{"formula": "tetragonal CuGaCl₄", "sg": "I4̄", "xc": "HSE", "remark": "doubtful: two programs disagree under PBEsol", "lattice constant a [Å]": 5.821, "lattice constant c [Å]": 10.04}
{"formula": "tetragonal CsCaP", "sg": "P4/nmm", "xc": "r²SCAN", "lattice constant a [Å]": 5.083, "lattice constant c [Å]": 8.101, "density [g/cm³]": 3.236, "mean distance to the nearest neighbour [Å]": 3.157, "shortest distance from P to its first shell of neighbours [Å]": 2.899, "longest distance from P to its first shell of neighbours [Å]": 2.899}
{"formula": "GaAl3P2As2", "sg": "Amm2", "case": "at 4 GPa", "xc": "r²SCAN", "lattice constant a [Å]": 3.881, "lattice constant b [Å]": 7.762, "lattice constant c [Å]": 10.97, "density [g/cm³]": 3.641, "mean distance to the nearest neighbour [Å]": 2.362, "shortest distance from Ga to its first shell of neighbours [Å]": 2.353}
{"formula": "Sc2HfN", "sg": "Immm", "case": "+2.4% biaxial strain in the (001) plane", "xc": "r²SCAN", "lattice constant a [Å]": 3.383, "lattice constant b [Å]": 4.484, "lattice constant c [Å]": 9.890, "density [g/cm³]": 6.252, "mean distance to the nearest neighbour [Å]": 2.250, "shortest distance from N to its first shell of neighbours [Å]": 2.242}
{"formula": "orthorhombic Cd₅Se₃Te₂", "sg": "Imm2", "xc": "HSE", "lattice constant a [Å]": 4.465, "lattice constant b [Å]": 22.32, "lattice constant c [Å]": 6.302, "density [g/cm³]": 5.575, "mean distance to the nearest neighbour [Å]": 2.696, "shortest distance from Cd to its first shell of neighbours [Å]": 2.664}
{"formula": "tetragonal Ti₂VSi₂", "sg": "P4/mbm", "case": "+1% uniaxial strain along [110]", "xc": "r²SCAN", "lattice constant a [Å]": 6.475, "lattice constant c [Å]": 3.458, "density [g/cm³]": 4.647, "mean distance to the nearest neighbour [Å]": 2.457, "shortest distance from Ti to its first shell of neighbours [Å]": 2.502, "longest distance from Ti to its first shell of neighbours [Å]": 2.627}
{"formula": "RbMgCl3", "sg": "Pm-3m", "xc": "r²SCAN", "lattice constant a [Å]": 5.006, "density [g/cm³]": 2.861, "mean distance to the nearest neighbour [Å]": 2.710, "mean distance from Rb to its 12 nearest neighbours [Å]": 3.539, "experiment": "RbMgCl3 (6H, P63/mmc): density 2.77 g/cm³ (single crystal)"}
{"formula": "triclinic KVOBr₃Cl", "sg": "P1", "xc": "r2SCAN+rVV10", "remark": "doubtful: two programs disagree under rVV10", "lattice constant a [Å]": 4.065, "lattice constant c [Å]": 7.276}
{"formula": "trigonal TiMo₃Se₂Te₆", "sg": "P3m1", "case": "+2% uniaxial strain along [1-100]", "xc": "r2SCAN+rVV10", "lattice constant a [Å]": 3.577, "lattice constant c [Å]": 27.54, "density [g/cm³]": 6.938, "mean distance to the nearest neighbour [Å]": 2.669, "shortest distance from Ti to its first shell of neighbours [Å]": 2.535, "longest distance from Ti to its first shell of neighbours [Å]": 2.798}
{"formula": "trigonal YTlGeI₆", "sg": "P312", "xc": "r²SCAN", "lattice constant a [Å]": 7.762, "lattice constant c [Å]": 7.567, "density [g/cm³]": 4.741, "mean distance to the nearest neighbour [Å]": 3.067}
{"formula": "monoclinic Cu₂HfS₃", "sg": "C2/m", "xc": "HSE", "lattice constant a [Å]": 18.34, "lattice constant b [Å]": 3.747, "lattice constant c [Å]": 6.741, "density [g/cm³]": 5.789, "mean distance to the nearest neighbour [Å]": 2.292, "β of the conventional cell [°]": 95.67}
{"formula": "rhombohedral Cd₄SSe₃", "sg": "R3m", "case": "+1% biaxial strain in the (0001) plane", "xc": "HSE", "lattice constant a [Å]": 4.340, "lattice constant c [Å]": 41.81, "density [g/cm³]": 5.250, "mean distance to the nearest neighbour [Å]": 2.626, "shortest distance from Se to its first shell of neighbours [Å]": 2.658, "longest distance from Se to its first shell of neighbours [Å]": 2.665}
{"formula": "cubic MnRh₂Ga", "sg": "Fm3̄m", "xc": "r²SCAN", "lattice constant a [Å]": 6.020, "density [g/cm³]": 10.06, "mean distance to the nearest neighbour [Å]": 2.607, "shortest distance from Mn to its first shell of neighbours [Å]": 2.607, "longest distance from Mn to its first shell of neighbours [Å]": 2.607}
{"formula": "AuCuCoSn", "sg": "P3m1", "xc": "r²SCAN", "lattice constant a [Å]": 3.983, "lattice constant c [Å]": 4.933, "density [g/cm³]": 10.74, "mean distance to the nearest neighbour [Å]": 2.508, "shortest distance from Au to its first shell of neighbours [Å]": 2.587, "longest distance from Au to its first shell of neighbours [Å]": 2.632}
{"formula": "InGaAlN3", "sg": "Cmc21", "xc": "r²SCAN", "lattice constant a [Å]": 3.257, "lattice constant b [Å]": 17.09, "lattice constant c [Å]": 5.307, "density [g/cm³]": 5.701, "mean distance to the nearest neighbour [Å]": 1.934}
{"formula": "rutile germanium dioxide", "sg": "P4₂/mnm", "case": "+1% uniaxial strain along [001]", "xc": "r²SCAN", "lattice constant a [Å]": 4.399, "lattice constant c [Å]": 2.907, "density [g/cm³]": 6.176, "mean distance to the nearest neighbour [Å]": 1.890, "shortest distance from O to its first shell of neighbours [Å]": 1.890, "longest distance from O to its first shell of neighbours [Å]": 1.902, "experiment": "unstrained GeO2 (rutile structure, P42/mnm): density 6.279 g/cm³ (298 K); unstrained GeO2 (rutile type, P42/mnm): a = 4.397, c = 2.862 Å"}